We ran r2SCAN+rVV10 on CsAgGa2Cl8 (space group P-3, no. 147) and found that its hole mass (in the ab plane) is 7.8 m_e and its hole mass (along c) is 12 m_e.
When Hf2MnCo2 (space group Immm) is calculated with DFT-r2SCAN, the states at Fermi level with spin-orbit coupling is 0.66 per eV per atom and the cohesive energy with spin-orbit coupling is 5.16 eV/atom.
When K2Al2O(OH)6 (space group Aea2) is calculated with r2SCAN shifted to the HSE06 gap, the onset of direct absorption at 1 per μm is 6.89 eV, the calculated onset above band gap is 0.49 eV, the onset of direct absorption at 10 per μm is 7.63 eV, the direct absorption at 589 nm is 0.00 per μm and the efficiency of an ideal solar cell 0.5 μm thick by direct absorption is 0.0 %.
When Hf2WB6 (space group P6/mmm, no. 191) is calculated with DFT-r2SCAN, the states at Fermi level with spin-orbit coupling is 0.26 per eV per atom and the cohesive energy with spin-orbit coupling is 7.03 eV/atom.